DFT results

lanthanum gold scandium oxide (LaAu₂ScO₄) in C2/m
functional: SevenNet-l3i5 (machine-learned potential)
lowest Γ-point phonon frequency excluding acoustic modes (imaginary reported as negative): 61.00 1/cm

Ca₂UP₂O₁₀ in C2/m
functional: GGA-PBEsol
lowest Γ-point phonon frequency excluding acoustic modes (imaginary reported as negative): -42.39 1/cm
mean electronic dielectric constant ε∞: 3.424
static refractive index n(0) averaged over directions: 1.850

YSc₂SiC in P4/mmm
functional: HSE
lowest Γ-point phonon frequency excluding acoustic modes (imaginary reported as negative): 47.74 1/cm

KIn3Sb2Te2 in P-4m2
functional: GGA-PBEsol
lowest Γ-point phonon frequency excluding acoustic modes (imaginary reported as negative): 17.93 1/cm

CoCu3Al in I4mm
functional: SevenNet-l3i5 (machine-learned potential)
remark: doubtful: it relaxed to a cell whose proportions differ from the given one's by over 8%
lowest Γ-point phonon frequency excluding acoustic modes (imaginary reported as negative): 126.2 1/cm

In3AlGa2N3Sb3 in P31m
functional: GGA-PBEsol
lowest Γ-point phonon frequency excluding acoustic modes (imaginary reported as negative): 53.89 1/cm

Zr₃Co₂Sn₃ intermetallic in P6̄2m
functional: PET-OMat-S (machine-learned potential)
lowest Γ-point phonon frequency excluding acoustic modes (imaginary reported as negative): 77.32 1/cm

Hf₅W₄ intermetallic in I4/mmm
functional: PET-OMAD-S (machine-learned potential)
lowest Γ-point phonon frequency excluding acoustic modes (imaginary reported as negative): 49.36 1/cm

Mg₂ZnAl intermetallic in Amm2
functional: GGA-PBEsol
lowest Γ-point phonon frequency excluding acoustic modes (imaginary reported as negative): 101.1 1/cm

Ti₂Cu₇ intermetallic in Fmmm
functional: GGA-PBEsol
lowest Γ-point phonon frequency excluding acoustic modes (imaginary reported as negative): 75.57 1/cm

Zr₅Cu₃ intermetallic in P4/mmm
functional: GGA-PBEsol
lowest Γ-point phonon frequency excluding acoustic modes (imaginary reported as negative): 62.13 1/cm
reflectivity at 589 nm: 58.86 %
real refractive index (589 nm): 3.037
optical extinction coefficient at a wavelength of 589 nm: 3.638
real refractive index (193 nm): 1.240
optical extinction coefficient at a wavelength of 193 nm: 2.024

tin carbide (Sn₄C₅) in C2/m
functional: GGA-PBEsol
lowest Γ-point phonon frequency excluding acoustic modes (imaginary reported as negative): 77.70 1/cm

TaAg₂Al₅ intermetallic in I4/mmm
functional: GGA-PBEsol
lowest Γ-point phonon frequency excluding acoustic modes (imaginary reported as negative): 80.87 1/cm

PbAs₂O₆ in P3̄1m, under 7.5 GPa pressure
functional: GGA-PBEsol
lowest Γ-point phonon frequency excluding acoustic modes (imaginary reported as negative): 103.0 1/cm
mean electronic dielectric constant ε∞: 4.577
static refractive index n(0) averaged over directions: 2.139
birefringence n∥ − n⊥ relative to the optic axis: -0.005
measured: PbAs2O6 (P-31m) at ambient pressure: refractive index 2.2 (at 589 nm)

lead metatantalate in P4/mmm
functional: optB88-vdW
lowest Γ-point phonon frequency excluding acoustic modes (imaginary reported as negative): 35.69 1/cm

rubidium copper fluoride (RbCuF₆) in R3̄
functional: PET-MAD-S 1.6+D3(BJ) (machine-learned potential)
lowest Γ-point phonon frequency excluding acoustic modes (imaginary reported as negative): 47.70 1/cm

Cs₂La₂SSe₃ in P3m1
functional: optPBE-vdW
lowest Γ-point phonon frequency excluding acoustic modes (imaginary reported as negative): 30.48 1/cm

Hg3Zn3S2Se4 in Cm
functional: MACE-MPA-0 (machine-learned potential)
lowest Γ-point phonon frequency excluding acoustic modes (imaginary reported as negative): 18.58 1/cm

Ru2Co3Pd2 in C2/m
functional: MACE-MPA-0 (machine-learned potential)
lowest Γ-point phonon frequency excluding acoustic modes (imaginary reported as negative): 115.5 1/cm

Sr₂Rh₂Pt intermetallic in Immm
functional: PET-OMat-S (machine-learned potential)
lowest Γ-point phonon frequency excluding acoustic modes (imaginary reported as negative): 79.17 1/cm

sodium lanthanum bismuth chloride (Na₂La₂BiCl₅) in I4/mmm
functional: PET-OMat-S+D3(BJ) (machine-learned potential)
lowest Γ-point phonon frequency excluding acoustic modes (imaginary reported as negative): -35.84 1/cm

titanium vanadium hafnium sulfide (TiVHf₂S₈) in P3̄m1
functional: rVV10
lowest Γ-point phonon frequency excluding acoustic modes (imaginary reported as negative): -156.5 1/cm

Ru3Ni in P4/mmm
functional: PET-OMat-S (machine-learned potential)
lowest Γ-point phonon frequency excluding acoustic modes (imaginary reported as negative): 138.3 1/cm

Ba₄In intermetallic in I4/m
functional: GGA-PBEsol
lowest Γ-point phonon frequency excluding acoustic modes (imaginary reported as negative): 49.36 1/cm

strontium oxide (SrO₃) in P4̄2₁m
functional: MACE-MPA-0 (machine-learned potential)
lowest Γ-point phonon frequency excluding acoustic modes (imaginary reported as negative): 32.26 1/cm

AgHg2GaS4 in I-42m
functional: PET-MAD-S 1.6 (machine-learned potential)
lowest Γ-point phonon frequency excluding acoustic modes (imaginary reported as negative): 23.75 1/cm

CsInHgSe2 in Cmme
functional: MACE-MPA-0 (machine-learned potential)
lowest Γ-point phonon frequency excluding acoustic modes (imaginary reported as negative): -46.43 1/cm

iron aluminum selenide (Fe₂AlSe₂) in I4/mmm
functional: PET-OMat-S (machine-learned potential)
lowest Γ-point phonon frequency excluding acoustic modes (imaginary reported as negative): -61.55 1/cm

IrCu₅ intermetallic in R32
functional: PET-OMat-S (machine-learned potential)
lowest Γ-point phonon frequency excluding acoustic modes (imaginary reported as negative): 95.36 1/cm

gallium aluminum arsenide (Ga₂AlAs₃) in C222
functional: GGA-PBEsol
lowest Γ-point phonon frequency excluding acoustic modes (imaginary reported as negative): 71.54 1/cm

NaBaCdAs in P4/nmm
functional: PET-OMat-S (machine-learned potential)
lowest Γ-point phonon frequency excluding acoustic modes (imaginary reported as negative): 23.59 1/cm

barium copper bismuth antimonide (Ba₂Cu₂BiSb) in P4̄m2
functional: GGA-PBEsol
lowest Γ-point phonon frequency excluding acoustic modes (imaginary reported as negative): -34.53 1/cm